Q: What does r²SCAN give for GdOsSi (P4/nmm)?
A: The site magnetic moment (max.) is 7.22 μB, the magnetic polarization J is 1.50 T, the modulus of the electron spin polarization P(EF) is 3 % and the energy change from FM to the most stable non-FM ordering is 20 meV per magnetic atom.

Task: estimate the PBE result for CoFeSc2O6 (R3, #146).
Answer: site magnetic moment (max.) 3.50 μB, magnetic polarization J 0.00 T and energy change from FM to the most stable non-FM ordering -6 meV per magnetic atom